HSE06@PBE predicts that the (010) surface plane of zirconium orthogermanate in Cmmm, No. 65 (6.7 Å thin film) has an ionization potential of 8.84 eV.
PBE gives substitutional Al on the Zn site (AlZn) (site 1 of 3) in CdZn₃O₄ in P3m1, No. 156 (8.33% Al doping) a theoretical gap between filled and empty levels of 0.000 eV.